## interstitial H near the interface of Al2O3 on In0.5Ga0.5As(110), 8.0 Å into the In0.5Ga0.5As from interface 2, the lower (110) face of In0.5Ga0.5As against Al2O3, bonded to 1 As at charge +1, bonded to 1 Ga at charge -1
HISS results
remark: one site in one model; one charge is only metastable; its depth differs with its charge; the same calculation in HSE06 missed its lab check
E_t − E_v (+1/0), In0.5Ga0.5As: 1.35 eV
E_t − E_v (+1/-1), In0.5Ga0.5As: 0.85 eV

## Si0.5Ge0.5(100), with OH on each dimer's Si and H on its Ge, on alternate sides of the row, etch step (*GeH)(*Si)2Si(OH) + HCl(g) → (*GeH)(*Si)2SiCl + H2O(g) (HCl replacing OH), at the Si that starts bonded to O at 1.66, Si at 2.35, Si at 2.36 and Ge at 2.47 Å, whose 1.66 Å bond breaks, 1.22 nm² cell
HSE06-D3(BJ)//r²SCAN+rVV10 with a CCSD(T) cluster correction results
remark: r2SCAN+rVV10 missed its lab check on barriers; one random arrangement of the alloy
activation energy E_a with respect to the adsorbed reactant state: 0.91 eV
transition state energy E_TS referenced to the free reactants: 0.51 eV
reverse barrier height measured from the adsorbed product state: 1.12 eV